First-principles data

With r2SCAN+rVV10 on rev-vdW-DF2 geometries, we obtain for an ordered monolayer of the carboxylic acid C5H10O2 (R-COOH → RCOO* + H*, R = butyl, H* on a surface anion) on bare monoclinic HfO2(001) (3.79 molecules per nm², 1 per cell) (remark: this kind of calculation missed its lab check; such changes were mostly too negative; includes a rearrangement of the surface) a change in work function after coating, taken as the vacuum-level step with band bending neglected of -1.86 eV.